We ran ωB97X-D3(BJ) on gaseous MoPhCl5⁻ (doublet, anion of: pentachloro(phenyl)molybdenum) and found that its largest Cl-Mo-Cl angle is 172 degrees.
When gaseous MoCl5(AsH3)⁻ (triplet, anion of: (arsine)pentachloromolybdenum) is calculated with ωB97X-D3(BJ), the largest Cl-Mo-Cl angle is 171 degrees.